First-principles data

When BaCa2Te3 in P-3m1 is calculated with r²SCAN + spin-orbit coupling, the 900 K intrinsic carrier concentration is 5.2e+15 cm^-3.
We ran r²SCAN + spin-orbit coupling on rhombohedral CdAlSbTe in R3m and found that its 900 K intrinsic carrier concentration is 6.3e+15 cm^-3.
When monoclinic K2TiS3 in C2/c is calculated with r²SCAN + spin-orbit coupling, the 900 K intrinsic carrier concentration is 5e+16 cm^-3.
When BiGaRh2S6 in P21/m is calculated with r²SCAN + spin-orbit coupling (remark: The undoped crystal's own electrons and holes change the coefficient by 10 μV/K or more up to 10¹⁸ per cm³ at 600 K and up to 10¹⁹ at 900 K, and the second set's often at heavier doping and lower temperature too. Those values hang on the gap, and on giving electrons and holes the same relaxation time. r2SCAN usually makes a gap too narrow. HSE06 gives these bands a gap of 1.55 eV), the 600 K intrinsic carrier concentration is 8.8e+16 cm^-3 and the 900 K intrinsic carrier concentration is 2.4e+18 cm^-3.